Calculated properties

Task: estimate the r²SCAN result for a (100) slab of Ni2AlSi (No. 4) (no spin).
Answer: surface energy σ 1.53 J/m^2

Task: estimate the r²SCAN+rVV10 result for GeMoO5 (No. 85).
Answer: B_0 54 GPa

Task: estimate the r²SCAN result for USiSe (No. 139) (remark: the magnetic order is undecided).
Answer: maximum on-site magnetic moment 2.03 Bohr magnetons, J_s 0.39 T, magnitude of the spin polarisation P at the Fermi energy 67 % and min(E_non-FM) − E_FM 2 meV per magnetic atom

Task: estimate the r²SCAN+rVV10 result for AgMgF3 (No. 62).
Answer: crystal density 5.38 g/cm3, energy above the convex hull of competing phases -12 meV/atom and cohesive energy 4.33 eV atom⁻¹

Q: What does r²SCAN give for WMn3Si4 (No. 146)?
A: The formation energy from the elements is -0.24 eV atom⁻¹.

Q: What does HSEsol give for Zn2ZrTiN4 (No. 7)?
A: The volume per atom is 11.2 Å³ per atom.

Task: estimate the r²SCAN+rVV10 result for tricobalt tetraselenide (No. 164).
Answer: B_0 76 GPa

Task: estimate the HSE06 result for In3AsSe2 (No. 156).
Answer: theoretical direct band gap 0.57 eV and bandgap calculated with spin–orbit coupling (SOC) 0.52 eV